Calculated properties

r²SCAN run on melt-quenched amorphous Ca–Ti–Zr–Ni (54 at.% Ca, 21 at.% Ti, 18 at.% Zr and 7 at.% Ni) (remark: a learned potential made the glass; the alloy has partly unmixed; not converged) finished: thermopower at 300 K = -0.3 μV/K
r²SCAN run on melt-quenched amorphous Cu–Hf (69 at.% Cu and 31 at.% Hf) (remark: a learned potential made the glass; not converged) finished: thermopower at 300 K = 1.5 μV/K
r²SCAN run on amorphous Ni50W24Ir14B12 (remark: a learned potential made the glass; not converged) finished: thermopower at 300 K = 2.9 μV/K
r²SCAN run on melt-quenched amorphous Ni–Si (64 at.% Ni and 36 at.% Si) (remark: a learned potential made the glass; some cells are partly ordered; not converged) finished: thermopower at 300 K = 3.1 μV/K
r²SCAN run on melt-quenched amorphous W–Si (62 at.% W and 38 at.% Si) (remark: a learned potential made the glass; not converged) finished: thermopower at 300 K = 2.7 μV/K
r²SCAN run on melt-quenched amorphous tantalum-yttrium (50 at.% Ta and 50 at.% Y) (remark: a learned potential made the glass; not converged) finished: thermopower at 300 K = 2.5 μV/K
r²SCAN run on melt-quenched amorphous W–Al (71 at.% W and 29 at.% Al) (remark: a learned potential made the glass; some cells are partly ordered; not converged) finished: thermopower at 300 K = 1.2 μV/K
r²SCAN run on melt-quenched amorphous Ni–Zr–Si (54 at.% Ni, 19 at.% Zr and 27 at.% Si) (remark: a learned potential made the glass; not converged) finished: thermopower at 300 K = 4.0 μV/K
r²SCAN run on glassy tungsten-nitrogen (70 at.% W and 30 at.% N) (remark: a learned potential made the glass; not converged) finished: thermopower at 300 K = -3.0 μV/K
r²SCAN run on melt-quenched amorphous Zr–Ta (63 at.% Zr and 37 at.% Ta) (remark: a learned potential made the glass; some cells are partly ordered; not converged) finished: thermopower at 300 K = 4.8 μV/K
r²SCAN run on glassy Cu–B–P (56 at.% Cu, 22 at.% B and 22 at.% P) (remark: a learned potential made the glass; not converged) finished: thermopower at 300 K = 4.5 μV/K
r²SCAN run on melt-quenched amorphous Ni–Ti–Nb–Zr (59 at.% Ni, 25 at.% Ti, 9 at.% Nb and 7 at.% Zr) (remark: a learned potential made the glass; not converged) finished: thermopower at 300 K = 2.7 μV/K
r²SCAN run on melt-quenched amorphous La–Ni–P (50 at.% La, 44 at.% Ni and 6 at.% P) (remark: a learned potential made the glass; not converged) finished: thermopower at 300 K = -3.0 μV/K
r²SCAN run on glassy tungsten-titanium-boron (50 at.% W, 10 at.% Ti and 40 at.% B) (remark: a learned potential made the glass; not converged) finished: thermopower at 300 K = -1.2 μV/K
r²SCAN run on amorphous Ni66Hf28Si6 (remark: a learned potential made the glass; not converged) finished: thermopower at 300 K = 1.8 μV/K
r²SCAN run on amorphous W50Ir40Au10 (remark: a learned potential made the glass; some cells are partly ordered; not converged) finished: thermopower at 300 K = 3.7 μV/K